Computed values

We ran HSE06 on Al6PAsSb4 (P1) and found that its calculated largest eigenvalue gap in the neighborhood of the Fermi level is 1.490 eV and its calculated energy gap between occupied and unoccupied states is 1.490 eV.
We ran r²SCAN on a neutral missing Zr atom (site 3 of 6) in Zr2CN (P3m1, no. 156) (36-atom cell, from the pure elements) and found that its E_form is 5.86 eV.
We ran PBEsol on a S-for-N substitution (4-fold site) in U2N3 (P-3m1, no. 164) (1 in 18) and found that its DOS within ~0.4 eV of E_F is 1.355 states/eV per atom, its spin polarization ratio near the Fermi energy is 58.05 %, its net magnetic moment of the simulation cell (spin only) is 18.84 μB and its maximum spin magnetic moment on a single atom is 1.280 μB.
When the (11-20) facet of Pt3Cu4Al (R3m, no. 160) (6.8 Å film) is calculated with vdW-DF3-opt1, the work function is 4.96 eV.
When a Bi-for-Mo substitution (site 2 of 2) in TiMo2TaSe8 (Pmm2, no. 25) (1 in 8) is calculated with optB88-vdW, the DOS within ~0.4 eV of E_F is 0.521 states/eV per atom.
When the (110) facet of Hf5Mn4Ru (P4/mmm, no. 123) (8.9 Å film) is calculated with PBEsol, the magnetic moment is 0.61 Bohr magnetons per atom.
When Ta3V2CN4 (P-6m2, no. 187) is calculated with r²SCAN, the lattice parameter along the a axis is 2.893 Å and the length of lattice vector c is 13.90 Å.
When the (100) facet of HfMoGe (Pnma, no. 62) (13.9 Å film) is calculated with HSE06, the DOS within ~0.2 eV of E_F is 0.396 states/eV per atom.